First-principles data

We ran DFT (r2SCAN) on monoclinic TlScSiS4 in P2_1, #4 and found that its net spin moment is 0.00 μ_B/atom. When tetragonal CsCdIn2As3 (112) in P4_2/mmc, #131 is calculated with DFT (r2SCAN), the surface energy per unit area is 0.32 J/m². When Ba3Pb2(BO3)3Br in C2221 is calculated with r2SCAN+rVV10, the crystal density is 6.03 g/cm^3, the decomposition energy (negative if stable) is -13 meV per atom and the atomization energy per atom is 5.88 eV/atom. When YZrN2 in R-3m is calculated with DFT-PBEsol, the compression modulus is 218 GPa. We ran DFT (r2SCAN) on cubic Sc2OsGa (210) in Fm-3m, #225 and found that its surface energy per unit area is 1.86 J/m². When trigonal BaZn3S4 in P3_121, #152 is calculated with r2SCAN+rVV10, the crystal density is 4.29 g/cm^3, the decomposition energy (negative if stable) is 42 meV per atom and the atomization energy per atom is 3.74 eV/atom. When hexagonal Nb3TeS3 in P6_3/m, #176 is calculated with r2SCAN+rVV10, the shear modulus is 40 GPa and the E is 102 GPa. We ran DFT (r2SCAN) on cubic RuBe5 in F-43m, #216 and found that its net spin moment is 0.00 μ_B/atom.